First-principles data

At the r2SCAN level, BaOsH9 (space group P63/mmc) shows a resistivity–mean free path product along the worst axis of 198 ×10⁻¹⁶ Ω m².